DFT results

crystal & space group & case & theory & remark & result \\
\hline
triclinic C$_{6}$H$_{12}$N$_{2}$PdS$_{4}$ & P$\bar{1}$, No. 2 & -3% (100) biaxial strain, out-of-plane dimension fixed & r²SCAN+D3(BJ) & - & hole mass (harmonic mean over directions) 2.304 m_e; energy relative to the unstrained cell 2.859 meV/atom; mean in-plane stress, positive in tension -1.593 GPa \\
CS2 & P42/mnm & at 4 GPa & HISS & doubtful & hole mass (harmonic mean over directions) 0.632 m_e \\